| Formula | Space group | System | Theory | S-O bond distance at the defect site [Å] |
|---|---|---|---|---|
| ordered Hf0.5Zr0.5O2 | Pc, monoclinic | S-on-O substitution, polar orthorhombic phase, Hf and Zr in alternate (001) planes, charge +2, at a 3-fold site of O, C1 symmetry | PBEsol at r2SCAN's lattice | 1.702 |